W replacing Ni at the Σ5 (310) symmetric tilt boundary about [001] in fluorite-structured NiSi2, substituted for the most compressed Ni atom, one solute atom per 0.92 nm² of grain boundary
functional: r2SCAN meta-GGA
remark: not checked against measurements
segregation energy from a substitutional site in bulk NiSi2 (negative if bound): 1.06 eV